Simulation summary

Cd3Zn7Al4Se15 (P1)
functional: DFT-r2SCAN
atomic volume: 24.6 Å³/atom

(134̄2̄)-oriented GaAl₁₂ surface (R3̄, #148), slab: large
functional: DFT-r2SCAN
Ead of F using r²SCAN: -1.51 eV

(11̄1)-oriented NiFeTi₂O₆ surface (P1, #1), on: cation
functional: r²SCAN+U
remark: with the H2O split
adsorption energy E_ads of H₂O on a surface metal or metalloid cation: -1.28 eV
adsorption energy difference (CO minus H₂O) at a metal or metalloid cation site: 0.62 eV

YBi₁₂Cu₆O₁₄Se₆ (P4mm, #99)
functional: r²SCAN+rVV10
atomic volume: 17.2 Å³/atom

Al5Ge (Cmmm)
functional: DFT-r2SCAN
bulk modulus K: 85 GPa

PbInTe₂ (R3̄m, #166)
functional: r²SCAN+rVV10
heat of formation: -0.41 eV/atom

Li₉Mo₁₃O₂₄ (C2/m, #12)
functional: r²SCAN+U
heat of formation: -1.99 eV/atom

Zn2GeSiAs4 (I-42m)
functional: r²SCAN+rVV10
heat of formation: -0.21 eV/atom

(101)-oriented HgBeSiO₄ surface (I4̄, #82)
functional: DFT-r2SCAN
remark: may be polar
surface energy σ: 1.18 J m-2

TaRu₂ (P3̄m1, #164)
functional: DFT-r2SCAN
atomic volume: 15.1 Å³/atom

Na₅WSbS₈ (I4̄, #82)
functional: DFT-r2SCAN
theoretical density: 2.97 g/cm³
formation energy ΔEcp relative to the most competing phases: 12 meV per atom
cohesive energy Ec: 3.58 eV/atom

Ca2Nd2Mn2O9 (P321)
functional: DFT-HSE06
theoretical density: 5.50 g/cm³
formation energy ΔEcp relative to the most competing phases: 14 meV per atom

HfTaIr₆ (Fm3̄m, #225)
functional: DFT-r2SCAN
theoretical density: 20.88 g/cm³
formation energy ΔEcp relative to the most competing phases: -1 meV per atom
cohesive energy Ec: 7.94 eV/atom
density of states at the Fermi level: 0.47 per eV per atom

Fe₅B₂As (I4/mcm, #140)
functional: DFT-r2SCAN
heat of formation: -0.16 eV/atom

BaZr₂N₃ (P3̄m1, #164)
functional: DFT-r2SCAN
heat of formation: -1.62 eV/atom

KSc₅As₄Te₂ (P3̄m1, #164)
functional: DFT-r2SCAN
bulk modulus K: 63 GPa